compound  case  functional  remark  thermodynamic transition level ε(+3/+2) relative to the valence band maximum of amorphous In2O3 [eV]
O vacancy with 2 of its neighboring O swapped for 2 N, near the a-HfO2/a-In2O3 interface  5.4 Å from interface 1 on the amorphous HfO2 side  r2SCAN  one site in one model; a nearby site is lower; a lower state of another sort isn't counted; includes a wider rearrangement of the stack; the same calculation in HSE06 missed its lab check  0.13